First-principles data

r2SCAN ΔSCF on r2SCAN+rVV10 geometries predicts that a surface Cu atom (bonded to 7 Cu, and to N of the adsorbate; 0.1 Å above the adsorbate-free surface's top heavy atom; one of 2 alike) beside the adsorbed product of the step NH3 → NH2* + H* (NH3 dissociates at a bond to H) on uncovered (110) face of copper (coverage 0.93 per nm²) (remark: the product may have lower forms) has a Cu 2p3/2 BE (vs. E$_F$, one-point calibration to experiment) of 932.30 eV, a copper 2p3/2 core-electron binding energy shift (ΔCEBE) from the same level in the substrate of -0.50 eV, an initial-state part of BE(Cu 2p3/2) − BE(substrate Cu 2p3/2) of -0.43 eV and a ΔBE_final(Cu 2p3/2) vs. substrate peak of -0.07 eV.